Calculated properties

r²SCAN molecular dynamics gives the recoil ejection of O from the surface of rearranged form of amorphous Al2O3 with F (kick along the outward normal to the O atom, which has 3 O-Al bonds to the surface and lies 1.41 Å below the highest atom, 1.11 nm² cell at 0 K, one trajectory after a recoil of 12.66 eV) (remark: a learned potential made the glass) an atomic-sphere-projected spin magnetic moment of the oxygen at 58.94 fs into the trajectory of 1.46 μB.